Q: What does learned potential, on a structure that it relaxed and DFT didn't give for the (001) surface of Ta3AuSnC2 in P2/m (slab: large)?
A: The machine-learning force field (MLFF) adsorption energy ΔE_ads of H at a geometry relaxed only with the MLFF is 0.41 eV.